formula; system; theory; remark; ΔE of incorporation (negative = energetically favorable) [eV]
clean (110)-oriented GaP surface; reaction Bi (adatom) + P (top layer) → Bi (top layer) + P (adatom) (incorporation of an adatom), 1.25 nm² cell; r2SCAN+rVV10; not checked against measurements; 0.90
clean (110)-oriented InP surface; reaction Zn (adatom) + In (top layer) → Zn (top layer) + In (adatom) (incorporation of an adatom), 1.47 nm² cell; r2SCAN+rVV10; not checked against measurements; -0.73
clean Si(001)-2×1, with its top layer of As; reaction Bi (adatom) + As (top layer) → Bi (top layer) + As (adatom) (incorporation of an adatom), 2.36 nm² cell; rev-vdW-DF2//r2SCAN+rVV10; not checked against measurements; 0.55
clean (110)-oriented GaSb surface; reaction Be (adatom) + Ga (top layer) → Be (top layer) + Ga (adatom) (incorporation of an adatom), 1.58 nm² cell; r2SCAN+rVV10; "not checked against measurements; includes a rearrangement of the surface"; -0.84